Computed values

- ZrNiGe in P63mc, (10-10) surface, 14.1 Å film: HSE06 hybrid DFT density of states within about 0.2 eV of the Fermi level 0.215 states/eV per atom
- Ba$_{4}$AuAg$_{2}$ (010) in C2/m, 12.0 Å film: HSE06 hybrid DFT density of states within about 0.2 eV of the Fermi level 0.702 states/eV per atom
- Hf$_{2}$MoSi$_{2}$ in P4/mbm: HSE06 hybrid DFT density of states within about 0.2 eV of the Fermi level 0.217 states/eV per atom
- Ta$_{6}$Nb (10$\bar{1}$1) in R$\bar{3}$, 8.2 Å film: r2SCAN meta-GGA density of states within about 0.2 eV of the Fermi level 1.199 states/eV per atom
- Ag$_{2}$GeTe$_{3}$ (010) in Imm2, 13.1 Å film: r2SCAN meta-GGA density of states within about 0.2 eV of the Fermi level 0.234 states/eV per atom
- FePd$_{5}$Cu$_{6}$ (001) in Immm, 17.2 Å film: r2SCAN meta-GGA density of states within about 0.2 eV of the Fermi level 0.528 states/eV per atom, spin polarisation near the Fermi level -37.13 %, largest spin moment on one atom 3.396 μB
- TmHg in Pm-3m, (110) surface, 5.2 Å film: r2SCAN meta-GGA (remark: doubtful: the cells may be in different spin or electronic states, so their differences needn't come from the stated change) density of states within about 0.2 eV of the Fermi level 1.833 states/eV per atom, spin polarisation near the Fermi level -62.44 %
- LaAu2Ag2 in I4/mmm: DFT (PBEsol) density of states within about 0.2 eV of the Fermi level 0.411 states/eV per atom
- Ta$_{4}$Al$_{5}$ (110) in I4/mmm, 12.5 Å film: LDA (VWN) density of states within about 0.2 eV of the Fermi level 0.534 states/eV per atom
- Ru$_{2}$Co$_{2}$NiAl$_{5}$ in R$\bar{3}$m: HSE12s density of states within about 0.2 eV of the Fermi level 0.145 states/eV per atom
- Ti$_{5}$Cu (100) in Cmmm, 6.0 Å film: DFT (PBEsol) density of states within about 0.2 eV of the Fermi level 1.772 states/eV per atom
- Au2Ga2Sb in P63/mmc: HISS+SOC density of states within about 0.2 eV of the Fermi level 0.279 states/eV per atom
- Sc$_{4}$TiSb$_{5}$, (001)-oriented film, about 14 Å thick ({100} on the underlying cubic axes), with La for the outermost Sc: v2-sregTM density of states within about 0.2 eV of the Fermi level 0.433 states/eV per atom
- MgLa3Al2 in P4/mmm: HSE06 hybrid DFT density of states within about 0.2 eV of the Fermi level 0.578 states/eV per atom
- BaCu$_{4}$P$_{2}$ (10$\bar{1}$1) in R$\bar{3}$m, 3.4 Å film: DFT (PBEsol) density of states within about 0.2 eV of the Fermi level 0.412 states/eV per atom
- YCuP in P-6m2, (11-20) surface, 7.8 Å film: DFT-LDA density of states within about 0.2 eV of the Fermi level 0.738 states/eV per atom